When Zr$_3$TiO$_8$ [P$\bar{4}$3m] (-1.6% biaxial strain in the (001) plane) is calculated with HSE06, the calculated energy gap is 5.2 eV.
We ran HSE06+D3(BJ) on HfTi4S4Se6 [P3m1] (-3.6% uniaxial strain along [1-100]) and found that its calculated energy gap is 0.0 eV.
When BaBi$_2$Al$_2$O$_7$ [R32] (+1.5% biaxial strain in the (0001) plane) is calculated with AM05, the calculated energy gap is 3.2 eV.
We ran r2SCAN on ScPt6Zn [P4/mmm] and found that its calculated energy gap is 0.0 eV.
Measurements on BeSe (F-43m) find a band gap of 4.0 eV. We ran DD-r2SCANH on BeSe [P4/nmm] and found that its calculated energy gap is 4.3 eV.
When In$_6$P$_3$NSb$_2$ [P3m1] is calculated with HISS, the calculated energy gap is 0.0 eV.
When MgMoRh$_2$ [P4/mmm] is calculated with v2-sregTM, the calculated energy gap is 0.0 eV.
We ran PBEsol+SOC on LuScO$_2$ [R$\bar{3}$m] and found that its calculated energy gap is 0.0 eV.
When ScZrAl4 [F-43m] (on the lattice of ScZrGa4) is calculated with HSE06, the calculated energy gap is 0.0 eV.
We ran PBEsol on GaPOS$_3$ [P1] (+2.4% uniaxial strain along [001], other dimensions held) and found that its calculated energy gap is 2.8 eV.
We ran HSE06 on KAgC$_2$ [P4/mmm] (-2.25% biaxial strain in the (110) plane) and found that its calculated energy gap is 3.3 eV.
When Al$_5$P$_2$AsBi$_2$ [I$\bar{4}$m2] is calculated with GW (G0W0 from r2SCAN), the calculated energy gap is 1.1 eV.